Computed values

| Formula | Case | Functional | Remark | Result |
|---|---|---|---|---|
| amorphous Ga-Zn oxide (Ga:Zn = 1:1) | 90 O atoms, defect-free, quenched sample 3 | HSE06 on r²SCAN geometries | such values missed their lab check; a learned potential made the glass | average absolute nuclear quadrupole coupling constant C_Q of ¹⁷O across all sites 4.38 MHz; mean absolute value of C_Q (e²qQ/h) for ¹⁷O at the 63 sites bound to 3 metal centres 5.13 MHz; mean absolute value of C_Q (e²qQ/h) for ¹⁷O at the 27 sites bound to 4 metal centres 2.64 MHz |
| a-InZnO (In:Zn = 5:1) | defectless | r²SCAN with semicore states | such values missed their lab check; a learned potential made the glass | ¹⁷O C_Q magnitude averaged over sites and over 7 quenched models 2.93 MHz; average absolute oxygen-17 quadrupole coupling constant C_Q (smallest of 7 quenched samples) 2.84 MHz; highest per-sample mean magnitude of the ¹⁷O nuclear quadrupole coupling constant C_Q across 7 quenched samples 3.02 MHz; 1σ configurational spread of the mean ¹⁷O quadrupole coupling magnitude C_Q among 7 quenched configurations 0.07 MHz; average absolute ⁶⁷Zn quadrupole coupling constant C_Q over 7 quenched models 21.3 MHz; mean size of the quadrupole coupling C_Q of ⁶⁷Zn, lowest of 7 quenched samples 18.9 MHz |
| amorphous mixed oxide of indium, gallium and zinc in the atomic proportions 5:1:6 | 90 O atoms, sample 7, generated by quenching, no defect introduced | r2SCAN meta-GGA | such values missed their lab check; a learned potential made the glass | average absolute nuclear quadrupole coupling constant C_Q of ¹⁷O across all sites 3.05 MHz; mean absolute value of C_Q (e²qQ/h) for ¹⁷O at the 20 sites bound to 3 metal centres 4.43 MHz; mean absolute value of C_Q (e²qQ/h) for ¹⁷O at the 69 sites bound to 4 metal centres 2.66 MHz |
| amorphous mixed oxide of indium, gallium and zinc in the atomic proportions 3:2:1 | defectless | r²SCAN with semicore states | such values missed their lab check; a learned potential made the glass | ¹⁷O C_Q magnitude averaged over sites and over 8 quenched models 3.73 MHz; average absolute oxygen-17 quadrupole coupling constant C_Q (smallest of 8 quenched samples) 3.62 MHz; highest per-sample mean magnitude of the ¹⁷O nuclear quadrupole coupling constant C_Q across 8 quenched samples 3.93 MHz; 1σ configurational spread of the mean ¹⁷O quadrupole coupling magnitude C_Q among 8 quenched configurations 0.10 MHz; average absolute ⁶⁷Zn quadrupole coupling constant C_Q over 8 quenched models 21.6 MHz; mean size of the quadrupole coupling C_Q of ⁶⁷Zn, lowest of 8 quenched samples 20.8 MHz |